Calculated properties

Within QSGW, Al5GaP5As [P1] is found to have a calculated electronic band gap of 2.30 eV.
Within r2SCAN, a sheet of CdZn2Se3 is found to have an a of 4.189 Å, a lattice parameter b of 12.69 Å and a height difference Δz between the highest and lowest atoms of 3.186 Å.
Within PBEsol, the (010) surface of Ge6TeSe5 [Cm] (11.9 Å film) is found to have a surface formation energy of 0.32 J m-2.
Within r2SCAN, Pd3VTi4 (110) [#123] (4.1 Å thick film) is found to have a surface formation energy of 1.87 J m-2.